| formula | space group | functional | remark | ΔE_mix vs. Fm-3m PbTe and Fm-3m PbSe [meV atom⁻¹] |
|---|---|---|---|---|
| ordered PbTe0.75Se0.25 | No. 221 | PET-MAD-S 1.6 (machine-learned potential) | doubtful: the cell and its end members may not have kept one structure | 25.70 |
| Pb2TeSe | P4/mmm | PET-MAD-S 1.6 (machine-learned potential) | - | 36.71 |